formula & space group & case & functional & remark & result \\
\hline
a-InGaZnO (In:Ga:Zn = 3:1:2) & - & In atom (bonded to 6 O at 2.09 to 2.63 Å), defect-free, melt-quenched sample 4 & r2SCAN with semicore states & such values missed their lab check, which had only other elements; a learned potential made the glass & quadrupole coupling C_Q of ¹¹⁵In 313 MHz \\
gaseous SiMe(NC4H8) & - & name: methyl(pyrrolidino)silicon & ωB97M-V//ωB97X-D3(BJ) & not checked against measurements; more diffuse functions might bind the anion more; the ion is at best metastable & adiabatic electron affinity -0.22 eV; anion vertical detachment energy 0.08 eV \\
gas-phase ligand exchange between ZrF$_4$ and Al(CH$_3$)$_2$Cl to form ZrClF$_3$ and Al(CH$_3$)$_2$F & - & - & ωB97X-D3(BJ) & - & reaction entropy at 298 K and 1 bar 14.1 J/(mol K); zero-point contribution to the reaction enthalpy 0.1 kJ/mol \\
reaction Ni(tmeda)Cl* + Al(C2H5)3Cl* → Ni(tmeda)(C2H5)Cl* + Al(C2H5)2Cl* on Al/Ni-terminated NiAl(110) & - & tmeda: tetramethylethylenediamine & optB88-vdW//rev-vdW-DF2 & this method puts whole depositions too far uphill & reaction energy (each species adsorbed separately) 0.38 eV \\
organosilicate glass (SiCOH) with one methyl group to each Si (modelled as Si22C22O33H66) & - & one HCl molecule & transition-state theory on PBE0-D3(BJ) on r2SCAN+rVV10 geometries & not checked against measurements; the glass is a bond-switching model; may hold only below about 10^5 Pa; uncertain by an order of magnitude or more; a real film may be far more permeable; in some cells a lower path may be missing, or the top is approximate, as no saddle converged, or one of the path's saddles is unconfirmed, so the barrier may be too low & log10 of the permeability in mol/(m s Pa) (dilute gas, 25 °C, median over 5 cells) -16.4 \\
clean Mo(110) & - & ordered monolayer of the phosphonic acid C11H25O3P (R-PO(OH)2 → RPO3H* + ½ H2, R = undecyl), coverage 3.58 molecules nm⁻², 1 per surface cell & r2SCAN+rVV10 on rev-vdW-DF2 geometries & this kind of calculation missed its lab check; such changes were mostly too negative & change in work function on coating -2.03 eV \\
W(CH$_3$)$_3$(CH)* dissociation into W(CH$_3$)$_3$* and CH* on W(110) & - & - & harmonic transition-state theory on rev-vdW-DF2 & this method missed its lab check on barriers & log10 of the forward rate constant in s⁻¹ (200 °C) 6.4; log10 of the forward rate constant in s⁻¹ (300 °C) 7.4; log10 of the forward rate constant in s⁻¹ (400 °C) 8.1; log10 of the backward rate constant in s⁻¹ (300 °C, per site at unit coverages) 5.0 \\
e + TaClBr$_4$ → Br + TaClBr$_3$+ + 2e (dissociative ionization, gas phase) & - & - & B2GP-PLYP-D3(BJ)//ωB97X-D3(BJ) & not checked against measurements & thermochemical threshold energy at 0 K 9.84 eV \\
monoclinic (P21/c) HfO2 with Tm on 12.5% of the cation sites and compensating vacancies on 3.12% of the O sites & - & stress-free, one quasi-random Hf28Tm4O62 cell & HSE & not checked against measurements & mean optical permittivity 4.16 \\
ZrAl3-type Pd3In & I4/mmm & r2SCAN structure & HSE & - & product ρλ of resistivity and mean free path (constant mean free path, along a) 28.5 ×10⁻¹⁶ Ω m²; product ρλ of resistivity and mean free path (constant mean free path, along c) 33.2 ×10⁻¹⁶ Ω m²; product ρλ of resistivity and mean free path (constant mean free path, from the conductivity's mean over directions) 29.9 ×10⁻¹⁶ Ω m² \\
surface reaction Ru(CH$_3$C(CH)C(CH$_2$)CH$_3$)(CO)$_3$* = Ru(CO)$_3$* + CH$_3$C(CH)C(CH$_2$)CH$_3$* at Ru(10$\bar{1}$1) & - & - & harmonic transition-state theory on r2SCAN+rVV10//rev-vdW-DF2 & the same calculation in rev-vdW-DF2 missed its lab check on barriers; a ligand is bound by another atom than usual & log10 of the backward rate constant in s⁻¹ (300 °C, per site at unit coverages) 7.4 \\
clean NiSi(010) (Pnma setting, b the shortest axis) & - & Cl atom (bonded to Si of the surface; Cl-surface Si 2.18 Å) of reacted GeCl4 (split into Cl3Ge (on Ni and Si) and Cl (on Si)), adsorbed at an areal density of 0.89/nm² & r2SCAN on r2SCAN+rVV10 geometries & the thin slab distorts; the surface is metastable, as it has a lower form; other products may be lower & Bader charge of Cl (ground state) -0.69 e; Bader charge of Cl (with the core hole, counting its charge) -0.09 e; adsorbate's gain of Bader electrons with the core hole (which overstates the charge transfer) 0.55 \\
Co(CO)$_3$(NO) on partially silylated alpha-cristobalite SiO$_2$(101) with 2.4 OSiMe3 and 2.4 OH per nm² & - & adsorbed as the whole molecule, 0.61 per square nanometre & r2SCAN+rVV10 & one of several forms of this termination & net Bader charge on the adsorbate -0.01 e; vacuum level shift on adsorption 0.03 eV \\
amorphous InGaZnO$_4$ generated with a cooling rate of 270 K/ps & - & Zn atom (neighbours O at 1.94, 2.07 and 2.08 Å; nearest metal In at 2.82 Å; 1.66 Å from the defect) with the most spin in its sphere at an O vacancy holding one H (charge 0; as H on metal; the missing O was bonded to 1 In, 1 Ga and 1 Zn; nearest metals Zn at 1.7 Å, In at 2.1 Å, Ga at 2.5 Å, Zn at 3.2 Å and Zn at 3.5 Å) & r²SCAN & not checked against measurements; a learned potential made the glass; the isotropic part lacks core polarization; this form is never the stable one in HSE06 & isotropic ⁶⁷Zn hyperfine coupling 401 MHz; principal ⁶⁷Zn hyperfine value (smallest in size) 390 MHz; principal ⁶⁷Zn hyperfine value (middle in size) 392 MHz; principal ⁶⁷Zn hyperfine value (largest in size) 421 MHz \\
clean Si(001)-2x1, one Ge in the nearest non-bonded like site of the top layer & - & reaction SiH4(g) → SiH3* + H* (dissociative adsorption) at the two atoms of one dimer (bare Si and bare Si), slab model with a 2.36 nm² lateral cell & transition-state theory on HSE06-D3(BJ)//r2SCAN+rVV10 & r2SCAN+rVV10 missed its lab check on barriers & log10 of the rate constant of crossing the barrier in s⁻¹ (from the adsorbed state, 800 °C) 10.7; log10 of the rate constant of crossing the barrier in s⁻¹ (from the adsorbed state, 1000 °C) 10.9 \\
solid Zn(C8H16NS2)2 (C8H16NS2 has SMILES CCCN(C(=S)[S-])C(C)CC) & - & molecular crystal, space group P21/c, 4 formula units per primitive cell, an ordered model of a disordered crystal & rev-vdW-DF2 & - & density 1.392 g/cm³; lattice constant along the unique axis 11.843 Å; lowest optical phonon wavenumber at Γ 26 cm-1 \\
rs-GaN doped with 6.25 cat.% Zn and compensated by V_N on 2.08% of the N sites & - & fully relaxed Ga$_{45}$Zn$_3$N$_{47}$ supercell, one special quasi-random structure & r2SCAN+rVV10 & - & effective coordination number of Ga 5.8; mean bond length of Ga 2.098 Å; effective coordination number of Zn 5.9; mean bond length of Zn 2.190 Å; effective coordination number of N 5.9; mean bond length of N 2.102 Å \\
an isolated pair of neutral He and Fe atoms & - & lowest electronic state found, relative to the separate atoms & scalar-relativistic MP2 & not checked against measurements & interaction energy (2 Å apart) 0.633 eV; interaction energy (2.2 Å apart) 0.505 eV; interaction energy (2.4 Å apart) 0.299 eV; interaction energy (2.6 Å apart) 0.185 eV; interaction energy (2.8 Å apart) 0.111 eV; interaction energy (3 Å apart) 0.064 eV \\
sulfur substituting for nickel at the Σ5 (210)[001] symmetric tilt grain boundary in fluorite NiSi$_2$ & - & on a Ni site at a distance of 0.7 Å from the grain boundary plane, 1 solute atom per 1.30 nm² of boundary & r²SCAN & not checked against measurements; the solute relaxes over 1 Å off that site & segregation energy from a substitutional site in bulk NiSi2 (negative if bound) -1.73 eV \\
Si dangling bond with mixed back-bonding (two C, one N) near nitrided-SiO$_2$-covered 4H-SiC(11$\bar{2}$0) & - & 0.6 Å into the 4H-SiC from interface 2, total charge +1, reaction: Si-H → bare Si + H in a nearby bond & HISS & one path at one site in one model; the bonds that change differ from those named; an end point may not be fully relaxed; the same calculation in HSE06 missed its lab check & reverse barrier 0.33 eV \\
gaseous BH3(NH3) & - & name: amminetrihydridoboron & ωB97X-D3(BJ) & - & Hirshfeld charge on the B atom -0.09 e; Hirshfeld charge on each lone H on the central B -0.11 e; Hirshfeld charge on the ammine ligand 0.41 e \\
surface reaction NbBr$_5$_ads + H_ads → NbBr$_4$_ads + HBr_ads on Si-terminated NbSi$_2$(10$\bar{1}$2) & - & - & harmonic transition-state theory on rev-vdW-DF2 & this method missed its lab check on barriers; a lower path, on which other bonds change too, may exist; probably too high; only an estimate, as no saddle converged; further bonds break past the saddle & log10 of the forward rate constant in s⁻¹ (200 °C, per site at unit coverages) -0.8; log10 of the forward rate constant in s⁻¹ (300 °C, per site at unit coverages) 1.9; log10 of the forward rate constant in s⁻¹ (400 °C, per site at unit coverages) 3.9; log10 of the backward rate constant in s⁻¹ (300 °C, per site at unit coverages) 7.0 \\
Si(100)(2×1) with two F atoms per dimer (one on each Si) & - & etch step (*Si)2(*SiF)SiF + H2O(g) + H2O(g) → (*Si)2(*SiF)Si(OH) + HF(g) + H2O(g) (H2O replacing F, with a second H2O as the proton's relay), simulation box with 1.18 nm² in-plane area & r2SCAN+rVV10 & its k-points omit Γ, so the gap may be too wide & calculated gap of the thin slab with its surface states (before the step) 1.43 eV; calculated gap of the thin slab with its surface states (after the step, with any gaseous product gone) 1.43 eV \\
quartz-type germanium dioxide & - & point defect Y$_{Ge}$, atoms exchanged with reservoirs of the pure elements & r2SCAN with HSE06 band edges & not converged with the cell's size; not checked against measurements & formation energy with Fermi level in mid gap -2.27 eV; most stable charge with Fermi level in mid gap -1 e \\
CH* dissociation to C* and H* on the Al/Rh termination of RhAl(110) & - & - & optB88-vdW//rev-vdW-DF2 & the same calculation in rev-vdW-DF2 missed its lab check & activation barrier from the adsorbed reactant 1.49 eV \\
gas-phase oxidative addition Ru(dmbd)(CO)2 + SiH2Cl2 → RuH(SiHCl2)(dmbd)(CO)2 & - & dmbd: 2,3-dimethylbutadiene & ωB97X-D3(BJ) & the bond is only partly broken in the product & Si-H distance (broken bond, in the product) 1.90 Å; Si-H Mayer bond order (broken bond, in the product) 0.31; Ru-Si distance (new bond in the product) 2.37 Å; Ru-Si Mayer bond order (new bond in the product) 0.74; Ru-H distance (new bond in the product) 1.63 Å; Ru-H Mayer bond order (new bond in the product) 0.59 \\
MgF$_2$ in its bulk form & P42/mnm & etch reaction MgF2(s) + HCl(g) → MgFCl(g) + HF(g) & rev-vdW-DF2//r2SCAN+rVV10 & only r2SCAN+rVV10 has a lab check's verdict & overall reaction energy per atom removed 3.68 eV \\
gas-phase dissociative ionization e⁻ + TaCl4(NHMe) → TaCl4⁺ + NHMe + 2 e⁻ & - & - & ωB97M-V//ωB97X-D3(BJ) & not checked against measurements & thermochemical threshold energy at 0 K 10.62 eV \\
HCl-mediated In–As bond scission in the InAs model cluster In(OH)$_2$(H$_2$O)-AsH$_2$ in water & - & with 3 extra waters treated explicitly, 1 mol L⁻¹ preassembled etchant, metal first coordinates the incoming group & LC-ωPBE-D3(BJ)/SMD//B3LYP-D4 & this method missed its lab check; includes the metal's uptake of water; the metal may hold too few waters & Gibbs energy of the product complex relative to the separated reactants (25 °C) -25.0 kJ/mol \\
P42/nmc-phase Hf$_{0.75}$Zr$_{0.25}$O$_2$ whose cation sites are 12.5% La and whose O sites are 3.12% vacant, the vacancies compensating the dopant & - & fully relaxed Hf$_{21}$Zr$_7$La$_4$O$_{62}$ supercell, one special quasi-random structure & r²SCAN & not checked against measurements; the tetragonal cell is distorted, and is tetragonal only on average; nearer to cubic than to tetragonal & mean optical permittivity 4.75 \\
a-InGaZnO (In:Ga:Zn = 2:3:1) & - & Ga atom (bonded to 5 O; 3.41 Å from the defect) at interstitial H (charge -1; as H on metal; nearest metals Ga at 1.8 Å, In at 2.0 Å, Ga at 2.8 Å, Ga at 3.0 Å and Ga at 3.2 Å) & HSE06 on r2SCAN geometries & such values missed their lab check; a learned potential made the glass; usually not the lowest form at this charge & quadrupole coupling C_Q of ⁷¹Ga -11.4 MHz \\
single C adatom on a freestanding 1T-PtSe$_2$ monolayer & - & - & HSE & the same atoms are lower as another defect; such sites, shapes and spins missed their lab check & net spin moment (charge +2) 0.0 μB; distance from the C atom to its nearest neighbour, Se (charge +2) 1.81 Å; height of the C atom above the sheet's outer atomic plane (charge +2) 0.08 Å; Bader charge of the C atom (charge +2) -0.58 e; net spin moment (charge +1) 1 μB; distance from the C atom to its nearest neighbour, Se (charge +1) 1.85 Å \\